compound  space group  method  mean atomic volume [Å³/atom]
Mo₃S₃I  #148  DFT (r2SCAN)  20.9
K₄Zn₃InF₁₂  #229  DFT (r2SCAN)  14.4
TaSbF₁₀  #2  r2SCAN+rVV10  14.2
LiZrPdTl  F-43m  DFT (r2SCAN)  17.5